r²SCAN predicts that an O atom (bonded to 1 In and 3 Ga; to 1 In and 2 Ga without the defect; 2.90 Å from the defect) at an O vacancy holding one H (charge -1; as H on metal; the missing O was bonded to 2 Ga; nearest metals Ga at 1.9 Å, Ga at 2.3 Å, Zn at 2.6 Å, Ga at 2.9 Å and Zn at 3.0 Å) in amorphous mixed oxide of indium, gallium and zinc in the atomic proportions 1:4:1 (remark: such values missed their lab check; a learned potential made the glass; metals trap two of the electrons, and in HSE06 such forms are almost never as stable as charge +1) has a C_Q (e²qQ/h) of ¹⁷O of -2.25 MHz and a quadrupolar asymmetry parameter η_Q of 0.72. LAK on r2SCAN geometries predicts that an O atom (bonded to 4 In at 2.12 to 2.48 Å) in amorphous mixed oxide of indium, gallium and zinc in the atomic proportions 10:1:1 (no defects, quench #6) (remark: such values missed their lab check; a learned potential made the glass) has a C_Q (e²qQ/h) of ¹⁷O of 2.47 MHz. LAK on r2SCAN geometries predicts that an O atom (bonded to 2 Ga and 1 Zn; 2.97 Å from the defect) at interstitial H (charge -1; as a hydroxyl; nearest metals Zn at 2.2 Å, Zn at 2.5 Å, Ga at 2.5 Å, Ga at 2.7 Å and Ga at 2.7 Å) in amorphous Ga-Zn-O with Ga:Zn = 2:1 (remark: such values missed their lab check; a learned potential made the glass; the structure isn't a minimum in HSE06; metals trap two of the electrons; includes a lasting rearrangement of the glass) has a C_Q (e²qQ/h) of ¹⁷O of 4.97 MHz. LAK on r2SCAN geometries predicts that an O atom (bonded to 3 In and 1 Ga; 3.81 Å from the defect) at interstitial H (charge +1; as a hydroxyl; nearest metals Ga at 2.3 Å, In at 2.4 Å, In at 2.6 Å, Ga at 2.7 Å and In at 2.9 Å) in amorphous In-Ga-O with In:Ga = 1:2 (remark: such values missed their lab check; a learned potential made the glass) has a C_Q (e²qQ/h) of ¹⁷O of 1.30 MHz. LAK on r2SCAN geometries predicts that an O atom (bonded to 2 In and 1 Ga; 2.90 Å from the defect) at an O vacancy holding one H (charge -1; as H on metal; the missing O was bonded to 1 In and 2 Ga; nearest metals In at 1.8 Å, Ga at 1.8 Å, Ga at 2.4 Å, Zn at 2.8 Å and In at 2.9 Å) in amorphous mixed oxide of indium, gallium and zinc in the atomic proportions 2:3:1 (remark: such values missed their lab check; a learned potential made the glass; metals trap two of the electrons, and in HSE06 such forms are almost never as stable as charge +1) has a C_Q (e²qQ/h) of ¹⁷O of 5.06 MHz. r²SCAN predicts that an O atom (bonded to 3 In and 1 Zn; 3.84 Å from the defect) at an O vacancy with one H 3.3 Å away (charge -1; as H on metal; the missing O was bonded to 2 In and 2 Zn; the metals nearest to the vacant site are In at 1.6 Å, Zn at 1.8 Å, Zn at 2.0 Å, Zn at 2.3 Å and Zn at 3.6 Å) in amorphous mixed oxide of indium, gallium and zinc in the atomic proportions 5:1:6 (remark: such values missed their lab check; a learned potential made the glass; it may ionize in a larger cell; metals trap two of the electrons, and in HSE06 such forms are almost never as stable as charge +1) has a C_Q (e²qQ/h) of ¹⁷O of 2.02 MHz and a quadrupolar asymmetry parameter η_Q of 0.12. HSE06 on r2SCAN geometries predicts that an O atom (bonded to 1 In, 2 Ga and 1 Zn; 2.73 Å from the defect) at an O vacancy (charge +2; the missing O was bonded to 1 Ga and 3 Zn; nearest metals Zn at 1.7 Å, Ga at 2.3 Å, Ga at 2.6 Å, Zn at 2.8 Å and Zn at 2.8 Å) in amorphous mixed oxide of indium, gallium and zinc in the atomic proportions 1:3:6 (remark: such values missed their lab check; a learned potential made the glass; includes a lasting rearrangement of the glass) has a C_Q (e²qQ/h) of ¹⁷O of 2.23 MHz. LAK on r2SCAN geometries predicts that an O atom (bonded to 4 Zn at 1.95 to 2.02 Å) in amorphous In-Zn oxide (In:Zn = 1:3) (defect-free, quenched sample 7) (remark: such values missed their lab check; a learned potential made the glass) has a C_Q (e²qQ/h) of ¹⁷O of -1.49 MHz. LAK on r2SCAN geometries gives an O atom (bonded to 4 Zn; 3.82 Å from the defect) at interstitial H (charge -1; as a hydroxyl; nearest metals Zn at 2.3 Å, Zn at 2.5 Å, Zn at 2.5 Å, Zn at 2.5 Å and In at 2.8 Å) in amorphous In-Zn-O with In:Zn = 1:5 (remark: such values missed their lab check; a learned potential made the glass; it may ionize in a larger cell; metals trap two of the electrons, and in HSE06 such forms are almost never as stable as charge +1; includes a lasting rearrangement of the glass) a C_Q (e²qQ/h) of ¹⁷O of -1.91 MHz. HSE06 on r2SCAN geometries gives an O atom (bonded to 3 In and 1 Zn; 2.66 Å from the defect) at an O vacancy (charge 0; the missing O was bonded to 4 In; nearest metals In at 1.7 Å, In at 2.4 Å, In at 2.5 Å, In at 2.8 Å and Zn at 3.7 Å) in amorphous In-Zn-O with In:Zn = 2:1 (remark: such values missed their lab check; a learned potential made the glass; includes a lasting rearrangement of the glass) a C_Q (e²qQ/h) of ¹⁷O of -2.43 MHz. r2SCAN with semicore states predicts that an O atom (bonded to 1 In and 2 Ga at 1.86 to 2.05 Å) in amorphous mixed oxide of indium, gallium and zinc in the atomic proportions 3:1:1 (no defects, quench #7) (remark: such values missed their lab check; a learned potential made the glass) has a C_Q (e²qQ/h) of ¹⁷O of 6.07 MHz. r²SCAN gives an O atom (bonded to 1 Ga and 2 Zn; 3.38 Å from the defect) at interstitial H (charge +1; as a hydroxyl; nearest metals Zn at 2.3 Å, Zn at 2.4 Å, Zn at 2.4 Å, Ga at 2.6 Å and Zn at 3.1 Å) in amorphous Ga-Zn-O with Ga:Zn = 1:5 (remark: such values missed their lab check; a learned potential made the glass; includes a lasting rearrangement of the glass) a C_Q (e²qQ/h) of ¹⁷O of 4.62 MHz and a quadrupolar asymmetry parameter η_Q of 0.24. r²SCAN gives an O atom (bonded to 1 In, 2 Ga and 1 Zn; 3.18 Å from the defect) at an O vacancy (charge +2; the missing O was bonded to 1 In and 2 Ga; nearest metals Ga at 2.0 Å, In at 2.4 Å, Ga at 3.0 Å, Ga at 3.1 Å and Ga at 3.2 Å) in amorphous mixed oxide of indium, gallium and zinc in the atomic proportions 1:2:1 (remark: such values missed their lab check; a learned potential made the glass) a C_Q (e²qQ/h) of ¹⁷O of 2.36 MHz and a quadrupolar asymmetry parameter η_Q of 0.72. LAK on r2SCAN geometries gives an O atom (bonded to 4 In; 3.18 Å from the defect) at an O vacancy holding one H (charge +1; as H on metal; the missing O was bonded to 4 In; nearest metals In at 2.2 Å, In at 2.3 Å, In at 2.3 Å, In at 2.6 Å and In at 3.9 Å) in non-crystalline In₂O₃ (remark: such values missed their lab check; a learned potential made the glass; the sign means little, as η is near 1) a C_Q (e²qQ/h) of ¹⁷O of -2.87 MHz. r²SCAN predicts that an O atom (bonded to 4 In; 3.52 Å from the defect) at interstitial H (charge +1; as a hydroxyl; nearest metals In at 2.5 Å, In at 2.7 Å, In at 2.7 Å, In at 2.8 Å and In at 2.9 Å) in amorphous In-Ga-O with In:Ga = 2:1 (remark: such values missed their lab check; a learned potential made the glass) has a C_Q (e²qQ/h) of ¹⁷O of -3.70 MHz and a quadrupolar asymmetry parameter η_Q of 0.65. r²SCAN predicts that an O atom (bonded to 1 In and 2 Ga; 1.79 Å from the defect) at interstitial H (charge -1; as a hydroxyl; nearest metals Ga at 2.4 Å, In at 2.6 Å, Ga at 2.7 Å, Ga at 2.9 Å and Ga at 2.9 Å) in amorphous In-Ga-O with In:Ga = 1:5 (remark: such values missed their lab check; a learned potential made the glass; metals trap two of the electrons, and in HSE06 such forms are almost never as stable as charge +1) has a C_Q (e²qQ/h) of ¹⁷O of -3.65 MHz and a quadrupolar asymmetry parameter η_Q of 0.81. r2SCAN with semicore states gives an O atom (bonded to 3 Ga at 1.83 to 1.96 Å) in amorphous Ga2O3 (defect-free, quenched sample 7) (remark: such values missed their lab check; a learned potential made the glass) a C_Q (e²qQ/h) of ¹⁷O of 6.14 MHz. HSE06 on r2SCAN geometries gives an O atom (bonded to 3 In; 3.25 Å from the defect) at interstitial H (charge +1; as a hydroxyl; nearest metals In at 2.6 Å, In at 2.8 Å, In at 2.9 Å, In at 2.9 Å and In at 3.1 Å) in amorphous In-Zn-O with In:Zn = 5:1 (remark: such values missed their lab check; a learned potential made the glass) a C_Q (e²qQ/h) of ¹⁷O of 4.01 MHz. HSE06 on r2SCAN geometries gives an O atom (bonded to 1 Ga and 3 Zn; 3.43 Å from the defect) at interstitial H (charge +1; as a hydroxyl; nearest metals Zn at 2.3 Å, Zn at 2.5 Å, Ga at 2.6 Å, Zn at 2.8 Å and Zn at 2.9 Å) in amorphous Ga-Zn-O with Ga:Zn = 1:2 (remark: such values missed their lab check; a learned potential made the glass) a C_Q (e²qQ/h) of ¹⁷O of -4.15 MHz. r²SCAN predicts that an O atom (bonded to 2 In and 1 Ga; 2.78 Å from the defect) at an O vacancy holding two H (charge +2; as one H on metal and a hydroxyl; the missing O was bonded to 2 In and 2 Ga; nearest metals Ga at 1.7 Å, In at 2.3 Å, In at 2.4 Å, Ga at 2.6 Å and In at 3.5 Å) in amorphous mixed oxide of indium, gallium and zinc in the atomic proportions 3:2:1 (remark: such values missed their lab check; a learned potential made the glass) has a C_Q (e²qQ/h) of ¹⁷O of 6.14 MHz and a quadrupolar asymmetry parameter η_Q of 0.13. LAK on r2SCAN geometries predicts that an O atom (bonded to 4 In; to 3 In without the defect; 3.60 Å from the defect) at interstitial H (charge +1; as a hydroxyl; nearest metals In at 2.6 Å, In at 2.6 Å, In at 2.7 Å, In at 2.7 Å and In at 2.8 Å) in amorphous In-Ga-Zn oxide (In:Ga:Zn = 5:1:3) (remark: such values missed their lab check; a learned potential made the glass) has a C_Q (e²qQ/h) of ¹⁷O of 2.70 MHz. r2SCAN with semicore states predicts that an O atom (bonded to 1 In and 2 Zn at 1.93 to 2.10 Å) in amorphous mixed oxide of indium, gallium and zinc in the atomic proportions 2:1:2 (no defects, quench #7) (remark: such values missed their lab check; a learned potential made the glass) has a C_Q (e²qQ/h) of ¹⁷O of -1.53 MHz. r²SCAN gives an O atom (of a hydroxyl; neighbours Ga at 1.92 Å (which has 4 O), Ga at 2.17 Å (5 O); H at 0.974 Å; 0.97 Å from the defect) at interstitial H (charge -1; as a hydroxyl; nearest metals Ga at 2.5 Å, Ga at 2.8 Å, Ga at 2.8 Å, Ga at 2.8 Å and Zn at 3.2 Å) in amorphous Ga-Zn oxide (Ga:Zn = 5:1) (remark: such values missed their lab check; a learned potential made the glass; metals trap two of the electrons) a C_Q (e²qQ/h) of ¹⁷O of 7.27 MHz and a quadrupolar asymmetry parameter η_Q of 0.73. HSE06 on r2SCAN geometries predicts that an O atom (of a hydroxyl; neighbours Zn at 2.03 Å (which has 5 O), Zn at 2.05 Å (4 O), In at 2.26 Å (6 O); H at 0.969 Å; 0.97 Å from the defect) at interstitial H (charge +1; as a hydroxyl; nearest metals Zn at 2.4 Å, Zn at 2.4 Å, Zn at 2.5 Å, Zn at 2.6 Å and In at 2.8 Å) in amorphous In-Zn-O with In:Zn = 1:2 (remark: such values missed their lab check; a learned potential made the glass) has a C_Q (e²qQ/h) of ¹⁷O of -6.45 MHz and a quadrupolar asymmetry parameter η_Q of 0.33.